{"compound": "monoclinic TaVO4", "space_group": "P21/c", "method": "r2SCAN+U", "elastic constant (C11) [GPa]": 323, "elastic constant (C12) [GPa]": 183, "elastic constant (C13) [GPa]": 161, "elastic constant (C22) [GPa]": 297, "elastic constant (C23) [GPa]": 179, "elastic constant (C33) [GPa]": 384}
{"compound": "monoclinic Sr2La2MgMnO8", "space_group": "C2/m", "method": "r2SCAN+U", "elastic constant (C44) [GPa]": 83.1, "elastic constant (C55) [GPa]": 83.0, "elastic constant (C66) [GPa]": 82.6, "elastic constant (C15) [GPa]": 4.2, "elastic constant (C25) [GPa]": 8.2, "elastic constant (C35) [GPa]": -0.8}
{"compound": "monoclinic Pd8Cu3", "space_group": "C2/m", "method": "r²SCAN", "elastic constant (C11) [GPa]": 249, "elastic constant (C12) [GPa]": 161, "elastic constant (C13) [GPa]": 127, "elastic constant (C22) [GPa]": 208, "elastic constant (C23) [GPa]": 162, "elastic constant (C33) [GPa]": 243}
{"compound": "Sr2IrPdAl4", "space_group": "Amm2", "method": "r²SCAN", "elastic constant (C44) [GPa]": 24.5, "elastic constant (C55) [GPa]": 28.6, "elastic constant (C66) [GPa]": 62.8}
{"compound": "Sr2Ir5Ga4", "space_group": "Fmmm", "method": "r²SCAN", "elastic constant (C44) [GPa]": 55.9, "elastic constant (C55) [GPa]": 70.7, "elastic constant (C66) [GPa]": 50.2}
{"compound": "triclinic C17H16N2S", "space_group": "P-1", "method": "r2SCAN+rVV10", "elastic constant (C24) [GPa]": -5.9, "elastic constant (C25) [GPa]": 3.4, "elastic constant (C26) [GPa]": -6.2, "elastic constant (C34) [GPa]": -3.7, "elastic constant (C35) [GPa]": -1.4, "elastic constant (C36) [GPa]": -0.3}
{"compound": "rhombohedral SrNiPt2Ga4", "space_group": "R-3m", "method": "r²SCAN", "elastic constant (C11) [GPa]": 178, "elastic constant (C12) [GPa]": 91.1, "elastic constant (C13) [GPa]": 44.0, "elastic constant (C33) [GPa]": 113, "elastic constant (C44) [GPa]": 30.9, "elastic constant (C14) [GPa]": -24.0}
{"compound": "kurgantaite SrCaB5O9Cl·H2O", "method": "r²SCAN", "elastic constant (C24) [GPa]": -11.0, "elastic constant (C25) [GPa]": 6.9, "elastic constant (C26) [GPa]": -12.9, "elastic constant (C34) [GPa]": -6.0, "elastic constant (C35) [GPa]": 12.0, "elastic constant (C36) [GPa]": 1.9}
{"compound": "Y2ScAg6", "space_group": "C2/m", "method": "r²SCAN", "remark": "elastically unstable", "elastic constant (C11) [GPa]": 141, "elastic constant (C12) [GPa]": 38.0, "elastic constant (C13) [GPa]": 72.9, "elastic constant (C22) [GPa]": 125, "elastic constant (C23) [GPa]": 51.4, "elastic constant (C33) [GPa]": 137}
{"compound": "monoclinic Bi3AsTe3", "space_group": "P21/m", "method": "r2SCAN+rVV10", "elastic constant (C46) [GPa]": -1.0}
{"compound": "orthorhombic CaBi2TeO8", "space_group": "Cmmm", "method": "r²SCAN", "elastic constant (C44) [GPa]": 50.9, "elastic constant (C55) [GPa]": 46.9, "elastic constant (C66) [GPa]": 26.1}
{"compound": "cubic Cr3GaC", "space_group": "Pm-3m", "method": "r²SCAN", "elastic constant (C11) [GPa]": 354, "elastic constant (C12) [GPa]": 38.3, "elastic constant (C44) [GPa]": 108}
{"compound": "triclinic AgH3C5O3S", "space_group": "P-1", "method": "r²SCAN", "elastic constant (C45) [GPa]": 0.0, "elastic constant (C46) [GPa]": 0.6, "elastic constant (C56) [GPa]": 0.2}
{"compound": "hexagonal Ta2PdAl3", "space_group": "P63/mmc", "method": "r²SCAN", "elastic constant (C11) [GPa]": 328, "elastic constant (C12) [GPa]": 88.8, "elastic constant (C13) [GPa]": 111, "elastic constant (C33) [GPa]": 359, "elastic constant (C44) [GPa]": 113}
{"compound": "orthorhombic LuNiGa4", "space_group": "Cmcm", "method": "r²SCAN", "elastic constant (C11) [GPa]": 173, "elastic constant (C12) [GPa]": 52.4, "elastic constant (C13) [GPa]": 87.9, "elastic constant (C22) [GPa]": 202, "elastic constant (C23) [GPa]": 62.5, "elastic constant (C33) [GPa]": 146}
{"compound": "monoclinic Y2Mo2Si2C", "space_group": "C2/m", "method": "r²SCAN", "elastic constant (C44) [GPa]": 110, "elastic constant (C55) [GPa]": 85.8, "elastic constant (C66) [GPa]": 80.0, "elastic constant (C15) [GPa]": 33.3, "elastic constant (C25) [GPa]": -0.6, "elastic constant (C35) [GPa]": 1.0}